With a mean-field microkinetic model on rev-vdW-DF2 (worse than guessing on published processes), we obtain for thermal ALD of Ni2Si on Ni-terminated δ-Ni2Si(100) (axes b < a < c) from Ni(CH2CHCH2)Cp, then Si3H8 (doses: 10 Pa for 2 s then 100 Pa for 10 s, with 5 s purges) (remark: this model missed its lab check; growth from the precursor alone may be false; the precursor already loosens a ligand as it lands; the model has no sink for the precursor's carbon, so any that stays limits growth; saturation is unsure, as dense layers rebuild the surface; no growth of Ni2Si, with solid C favoured; that may be false, as this functional puts deposition too far uphill) a net Ni atom uptake per ALD cycle at 400 °C of 0.00 atoms/nm² and a net Si atom uptake per ALD cycle at 400 °C of 0.00 atoms/nm².

Calculations on thermal-mode ALD of NiSi$_{2}$, step 1 Ni(CO)$_{4}$, step 2 Si$_{2}$H$_{6}$, on the Si-terminated NiSi$_{2}$(111) growth surface (doses: 10 Pa for 2 s then 100 Pa for 10 s, with 5 s purges) with a mean-field microkinetic model on optB88-vdW//rev-vdW-DF2 (worse than guessing on published processes) (remark: this model missed its lab check; growth from the precursor alone may be false; the model has no sink for the precursor's carbon, so any that stays limits growth; self-limited growth) yield a net Ni atom uptake per ALD cycle at 200 °C of 1.6 atoms/nm² and a net Si atom uptake per ALD cycle at 200 °C of 3.3 atoms/nm².

With a mean-field microkinetic model on optB88-vdW//rev-vdW-DF2 (worse than guessing on published processes), we obtain for thermal ALD of NiSi on Ni/Si-terminated NiSi(111) from NiCp2, then Si3H8 (doses: 10 Pa for 2 s then 100 Pa for 10 s, with 5 s purges) (remark: this model missed its lab check; the model has no sink for the precursor's carbon, so any that stays limits growth; no growth of NiSi, with solid SiC favoured; that may be false, as this functional puts deposition too far uphill; not yet steady) a net Ni atom uptake per ALD cycle at 100 °C of 0.00 atoms/nm² and a net Si atom uptake per ALD cycle at 100 °C of 0.00 atoms/nm².